{"compound": "PbCo2CO", "space_group": "Fmmm", "system": "fixed BaCo2CO cell", "method": "GGA-PBE", "total magnetic moment per atom [μ_B/atom]": 0.06}